compound	space group	case	observed	theory	remark	highest Γ-point phonon frequency [1/cm]
Au3Br2I	I4/mmm	-	-	MACE-MPA-0 (machine-learned potential)	doubtful: it relaxed to a cell whose proportions differ from the given one's by over 8%; without LO-TO splitting	133
GaLi5N2Te	P4/mmm	-	-	PET-OMat-S (machine-learned potential)	without LO-TO splitting	808
HgCuAgI4	P222	-	-	GFN1-xTB (tight binding)	without LO-TO splitting	177
ordered AlAs0.5Sb0.5	P3m1	-	-	PET-OMat-S (machine-learned potential)	without LO-TO splitting	344
ordered InSe0.5S0.5	R3m	-	-	DFT (LDA)	without LO-TO splitting	271
SnGeS2	P4/mmm	-	-	DFT (PBEsol)	without LO-TO splitting	176
ZrS2	-	isolated sheet, -0.75% biaxial strain in its plane	-	DFT (r2SCAN)	without LO-TO splitting	354
bct C	I4/mmm	-	C (diamond, Fd-3m): highest zone-centre phonon 1332 cm⁻¹ (single crystal, Raman)	SevenNet-0 (machine-learned potential)	without LO-TO splitting	1362
HfSnO4	Cmmm	-	-	DFT (LDA)	without LO-TO splitting	781
GeSi2	P-3m1	+3.6% biaxial strain in the (0001) plane	-	DFT (PBEsol)	without LO-TO splitting	477
GaAl2NP2	P3m1	at 3 GPa	-	PET-OMAD-S+D3(BJ) (machine-learned potential)	without LO-TO splitting	703
CuAl3	Pm-3m	-	-	MACE-MPA-0 (machine-learned potential)	without LO-TO splitting	307